Simulation summary

Within HSE12s, SrPt6B2 (P6/mmm) is found to have a DOS near E_F (about ±0.2 eV) of 0.202 states/eV per atom. TiVCo2Sb2 (P-4m2) was studied in r2SCAN, where its DOS near E_F (about ±0.2 eV) equals 0.419 states/eV per atom, its spin polarisation in the vicinity of the Fermi level equals 98.73 % and its largest local spin magnetic moment μ_spin equals 1.609 Bohr magnetons.